When a film of amorphous B0.6Ga0.4O1.5 on GaP is calculated with DFT-r2SCAN (remark: a learned potential made the glass; this method failed its lab check), the insulator density is 2.919 g/cc and the high-frequency dielectric constant of the insulator is 2.429.
We ran DFT-r2SCAN on a film of amorphous Si0.7Zr0.3O2 on 1L-MoS2 (remark: a learned potential made the glass; this method failed its lab check) and found that its insulator density is 2.932 g/cc and its high-frequency dielectric constant of the insulator is 2.623.
We ran DFT-r2SCAN on amorphous Zn1O0.73N0.18 on monolayer WS2 (remark: a learned potential made the glass; this method failed its lab check) and found that its insulator density is 5.049 g/cc and its high-frequency dielectric constant of the insulator is 4.873.
When amorphous Ga0.6Be0.4O0.79N0.34 on GaN is calculated with DFT-r2SCAN (remark: a learned potential made the glass), the insulator density is 4.182 g/cc and the high-frequency dielectric constant of the insulator is 3.559.
When amorphous Ti0.6Ca0.4O1.16N0.29 on GaN is calculated with DFT-r2SCAN (remark: a learned potential made the glass), the insulator density is 3.288 g/cc and the high-frequency dielectric constant of the insulator is 4.415.
When a film of amorphous Ta0.6Sc0.4O2.1 on GaN is calculated with DFT-r2SCAN (remark: a learned potential made the glass), the insulator density is 6.029 g/cc and the high-frequency dielectric constant of the insulator is 3.941.
We ran DFT-r2SCAN on a film of amorphous Pr0.7Al0.3O1.5 on 4H-SiC (remark: a learned potential made the glass) and found that its insulator density is 5.675 g/cc and its high-frequency dielectric constant of the insulator is 3.821.
When a film of amorphous LaSmO3 on GaN is calculated with DFT-r2SCAN (remark: a learned potential made the glass), the insulator density is 6.449 g/cc and the high-frequency dielectric constant of the insulator is 4.057.
When a film of amorphous Ga0.8Ti0.2O1.6 on GaN is calculated with DFT-r2SCAN (remark: a learned potential made the glass), the insulator density is 4.641 g/cc and the high-frequency dielectric constant of the insulator is 3.670.
We ran DFT-r2SCAN on a film of amorphous Al0.6Y0.4O1.5 on 3C-SiC (remark: a learned potential made the glass; this method failed its lab check) and found that its insulator density is 3.874 g/cc and its high-frequency dielectric constant of the insulator is 3.138.
When a film of amorphous Y0.7Ta0.3O1.8 on GaN is calculated with DFT-r2SCAN (remark: a learned potential made the glass), the insulator density is 6.032 g/cc and the high-frequency dielectric constant of the insulator is 3.874.
When a film of amorphous Zn0.9Al0.1O1.05 on GaN is calculated with DFT-r2SCAN (remark: a learned potential made the glass), the insulator density is 5.150 g/cc and the high-frequency dielectric constant of the insulator is 3.885.
We ran DFT-r2SCAN on amorphous Si0.6Al0.4O1.1N0.47 on GaN (remark: a learned potential made the glass) and found that its insulator density is 2.559 g/cc and its high-frequency dielectric constant of the insulator is 2.725.
When a film of amorphous SiO2 on Si3Ge is calculated with DFT-r2SCAN (remark: a learned potential made the glass; this method failed its lab check), the insulator density is 2.308 g/cc and the high-frequency dielectric constant of the insulator is 2.179.
We ran DFT-r2SCAN on a film of amorphous La0.6Al0.4O1.09N0.27 on GaN (remark: a learned potential made the glass) and found that its insulator density is 5.119 g/cc and its high-frequency dielectric constant of the insulator is 4.073.
We ran DFT-r2SCAN on a film of amorphous Be2Ta2O7 on GaN (remark: a learned potential made the glass) and found that its insulator density is 5.757 g/cc and its high-frequency dielectric constant of the insulator is 3.471.
When a film of amorphous Mg0.5Y0.5O0.91N0.23 on 1L-WS2 is calculated with DFT-r2SCAN (remark: a learned potential made the glass; this method failed its lab check), the insulator density is 4.168 g/cc and the high-frequency dielectric constant of the insulator is 3.978.
We ran DFT-r2SCAN on a film of amorphous Sr2Tb2O5 on GaN (remark: a learned potential made the glass) and found that its insulator density is 5.947 g/cc and its high-frequency dielectric constant of the insulator is 3.486.
When amorphous Al0.7B0.3O1.5 on 4H-SiC is calculated with DFT-r2SCAN (remark: a learned potential made the glass), the insulator density is 2.509 g/cc and the high-frequency dielectric constant of the insulator is 2.416.
We ran DFT-r2SCAN on a film of amorphous B0.9Ti0.1O1.55 on 1L-MoS2 (remark: a learned potential made the glass; this method failed its lab check) and found that its insulator density is 1.670 g/cc and its high-frequency dielectric constant of the insulator is 2.120.
We ran DFT-r2SCAN on a film of amorphous Al0.5Zr0.5O1.5N0.17 on GaN (remark: a learned potential made the glass) and found that its insulator density is 4.317 g/cc and its high-frequency dielectric constant of the insulator is 3.955.
When a film of amorphous InTaO4 on Si is calculated with DFT-r2SCAN (remark: a learned potential made the glass; this method failed its lab check), the insulator density is 7.281 g/cc and the high-frequency dielectric constant of the insulator is 4.135.
We ran DFT-r2SCAN on amorphous Hf0.8Mg0.2O1.1N0.47 on Si (remark: a learned potential made the glass; this method failed its lab check) and found that its insulator density is 8.526 g/cc and its high-frequency dielectric constant of the insulator is 4.753.
We ran DFT-r2SCAN on a film of amorphous La0.7Al0.3O1.5 on Ge (remark: a learned potential made the glass; this method failed its lab check) and found that its insulator density is 5.406 g/cc and its high-frequency dielectric constant of the insulator is 3.782.
When a film of amorphous LaPO4 on GaN is calculated with DFT-r2SCAN (remark: a learned potential made the glass), the insulator density is 4.287 g/cc and the high-frequency dielectric constant of the insulator is 3.006.
When a film of amorphous Si0.9Mg0.1O1.9 on 1L-WS2 is calculated with DFT-r2SCAN (remark: a learned potential made the glass; this method failed its lab check), the insulator density is 2.335 g/cc and the high-frequency dielectric constant of the insulator is 2.215.
When amorphous La1O1.09N0.27 on 4H-SiC is calculated with DFT-r2SCAN (remark: a learned potential made the glass), the insulator density is 5.848 g/cc and the high-frequency dielectric constant of the insulator is 4.735.
We ran DFT-r2SCAN on a film of amorphous La0.6Be0.4O1.3 on GaN (remark: a learned potential made the glass) and found that its insulator density is 5.557 g/cc and its high-frequency dielectric constant of the insulator is 3.908.
When a film of amorphous Ti2Y2O7 on Ge is calculated with DFT-r2SCAN (remark: a learned potential made the glass; this method failed its lab check), the insulator density is 4.333 g/cc and the high-frequency dielectric constant of the insulator is 4.188.
We ran DFT-r2SCAN on amorphous Si0.8Al0.2O1.38N0.35 on monolayer MoS2 (remark: a learned potential made the glass; this method failed its lab check) and found that its insulator density is 2.407 g/cc and its high-frequency dielectric constant of the insulator is 2.462.
When amorphous CaHfO3 on Si is calculated with DFT-r2SCAN (remark: a learned potential made the glass; this method failed its lab check), the insulator density is 5.965 g/cc and the high-frequency dielectric constant of the insulator is 3.475.